First-principles data

CuTeSe3 [P-1] | r2SCAN+rVV10 | Cu 3d contribution to N(E_F) in states per eV per Cu atom: 0.37 | Te 5s contribution to N(E_F) in states per eV per Te atom: 0.009 | Te 5p contribution to N(E_F) in states per eV per Te atom: 0.21 | Se 4p contribution to N(E_F) in states per eV per Se atom: 0.37
ScCa6S8 [Fm-3m] | r2SCAN | Ca 3d contribution to N(E_F) in states per eV per Ca atom: 0.060 | Sc 3d contribution to N(E_F) in states per eV per Sc atom: 0.026 | S 3p contribution to N(E_F) in states per eV per S atom: 0.91